First-principles data

At the DFT-r2SCAN level, Sm2Bi (Pnma) shows an enthalpy of formation of -0.77 eV/atom.